First-principles data

[ωB97M-V/SMD//B3LYP-D4] INT2, acid hydrolysis of the Si–O bond of cluster Si(OH)₂F–OSi(OH)₃ (models SiO₂) with H₃O⁺ in water, 2 further explicit waters, etchant at 1 mol/L, associative path; at this point: adduct: Wiberg bond order (WBO) of the silicon–oxygen bond to the leaving group = 0.41, net atomic charge of the silicon centre from intrinsic atomic orbitals = 1.96 e, leaving O atom charge (IAO) = -0.87 e
[ωB97M-V/SMD//B3LYP-D4] first transition state in the aqueous cleavage of the Si-O bond of SiF-O at a corner of the prism Si6O9, on the edge between its two triangles, whose other corners bear H (a cluster model of SiO2) by H3PO4, 3 further explicit waters, etchant at 1 mol/L, associative path; at this point: Si-O forms: Wiberg bond order (WBO) of the silicon–oxygen bond to the leaving group = 0.70, net atomic charge of the silicon centre from intrinsic atomic orbitals = 1.96 e, leaving O atom charge (IAO) = -1.00 e, Wiberg bond index of the forming Si–O bond = 0.21
[ωB97M-V/SMD//B3LYP-D4] the second transition state in the aqueous cleavage of the Si-O bond of Si(OH)3-OH by water, 4 further explicit waters, in pure water, associative path; at this point: 2 H transfers: Wiberg bond order (WBO) of the silicon–oxygen bond to the leaving group = 0.51, net atomic charge of the silicon centre from intrinsic atomic orbitals = 1.87 e, leaving O atom charge (IAO) = -0.86 e
[ωB97M-V/SMD//B3LYP-D4] intermediate in the aqueous cleavage of the Si-O bond of Si(OH)-O at a bridgehead of the cage Si(OSiH2O)3SiH (a cluster model of SiO2) by water (helped by H3PO4), 3 further explicit waters, etchant at 1 mol/L, associative path; at this point: adduct: Wiberg bond order (WBO) of the silicon–oxygen bond to the leaving group = 0.49, net atomic charge of the silicon centre from intrinsic atomic orbitals = 1.86 e, leaving O atom charge (IAO) = -0.98 e